DFT results

Within r2SCAN meta-GGA, the La_Al defect in Al₈SbAs₇ (F4̄3m) (ordered-alloy host, Wyckoff position 16e, coordinated by 4 As atoms (mean bond length 2.48 Å)) is found to have a Bader charge of the La atom (defect charge 0) of 1.64 e.